Computed values

crystal & symmetry & system & functional & remark & result \\
\hline
UNi$_2$Al$_3$ & Cmmm & neutral Ni-on-U antisite, relative to the pure elements, supercell of 36 atoms & DFT-PBEsol & - & E$_{form}$ 2.37 eV \\
ilmenite-type ZnSnO$_3$ & - & (10-11)-oriented surface, 8.7 Å thick & DFT (r2SCAN) & - & electron affinity (EA) 5.23 eV \\
AlB2-type MgB$_2$ & - & As substituting for Mg, sublattice concentration 1/18 & hybrid DFT (HSE06) & - & near-Fermi-level density of states (DOS, window half-width ≈ 0.4 eV) 0.182 states/eV per atom \\
Ag2GeSeTe2 & Cm & Br substituting for Te, 1 in 12 & hybrid DFT (HSE06) & - & theoretical width of the largest electronic gap close to E$_F$ 0.306 eV; theoretical occupied-unoccupied gap 0.000 eV \\
BaCaGa & P4/nmm & (101) surface, 4.3 Å film & DFT (r2SCAN) & - & surface energy σ 0.51 J/m2 \\
Ca6Al2O & C2/m & S substituting for O, 1 in 4 & DFT (r2SCAN) & - & near-Fermi-level density of states (DOS, window half-width ≈ 0.4 eV) 0.703 states/eV per atom \\
InAlAsSb & Pmmn & neutral Al-on-Sb antisite, 32-atom cell & DFT-PBEsol & - & average outward relaxation of the first-neighbor shell around the defect -0.118 Å; maximum displacement of a host atom from its unrelaxed position 0.318 Å \\
Cs$_2$PdH$_4$ & P4$_2$/mnm & (100)-oriented surface, 15.3 Å thick & DFT-PBEsol & - & theoretical E$_g$^dir 2.889 eV \\
TiCoNiCu & - & (110) film, about 8 Å thick, with Al for the outermost Cu & PBEsol+DMFT & - & maximum long-time d-shell magnetic moment in the paramagnetic phase 0.189 μ_B; largest equal-time local magnetic moment of any d shell 1.621 μ_B; quasiparticle mass renormalisation 1.275 \\
ordered CuCNTe0.25Se0.25S0.5 & Cm & - & DFT-PBEsol & - & effective mass of electrons 0.64 m_e \\
PdAuAg & C2 & - & PET-MAD-S 1.6 (machine-learned potential) & - & bulk modulus B$_0$ 124 GPa \\
WMoSSe$_3$ & P2/m & sheet, 2L & HSE06+D3 & - & electron affinity (EA) 3.93 eV \\
In$_5$P$_2$As$_2$Sb & Cm & Mg substituting for In (next to 2 As and 2 P), sublattice concentration 1/15 & DFT (r2SCAN) & - & ΔE$_{sub}$ -0.14 eV \\
beta-UNiO$_4$ & - & neutral vacant Ni site, 24-atom supercell & DFT (r2SCAN) & doubtful: the moment doesn't fit the electron count, so bands are partly filled on this k-mesh & total magnetic moment per cell 4.137 μ_B; maximum spin magnetic moment on a single atom 1.616 μ_B \\
Ta10Ga6N & P-31m & Cd substituting for Ga, 1 in 12 & hybrid DFT (HSE06) & - & ΔE$_{sub}$ 2.48 eV \\
La$_3$CoGa$_3$Sn$_2$ & P-62m & - & DFT-PBEsol & without LO-TO splitting & top zone-centre optical mode 169 1/cm \\